Simulation summary

r²SCAN+rVV10 run on β-Si3N4(10-10) slab with 4.5 HF adsorbed per nm² of its initially bare face, 1.32 nm² cell (remark: a rebuilt layer, which a real surface needn't reach; from a provisional projection) finished: mean ICOHP per F-Si bond, added F with 1 Si neighbors = -8.79 eV, mean fluorine–silicon bond order (ICOBI) for added fluorine bound to 1 Si = 0.65
r²SCAN+rVV10 run on α-cristobalite SiO2(101) with 4.9 preadsorbed F and 3.7 subsequently adsorbed HF per square nanometer, 1.63 nm² cell (remark: a rebuilt layer, which a real surface needn't reach; from a provisional projection) finished: mean ICOHP per F-Si bond, added F with 1 Si neighbors = -9.04 eV, mean fluorine–silicon bond order (ICOBI) for added fluorine bound to 1 Si = 0.67